[revPBE] scandium carbide (ScC2) in P6/mmm, hexagonal: density of states within about 0.2 eV of the Fermi level = 0.352 states/eV per atom, mean Fermi velocity = 6.320 10⁵ m/s
[RPBE+D3] cubic zinc selenide, under uniaxial strain of -2.4% in the [001] direction, other dimensions fixed: energy relative to the unstrained cell = 3.292 meV/atom, uniaxial stress, positive in tension = -1.932 GPa
[PBEsol] ScAlNAs in P3m1, trigonal: volume = 18 Å³ per atom
[PET-OMAD-S (machine-learned potential)] zinc-blende magnesium selenide: mean lattice thermal conductivity at 300 K = 11.59 W/(m K), mean lattice thermal conductivity at 300 K with a single isotope of each element = 12.14 W/(m K)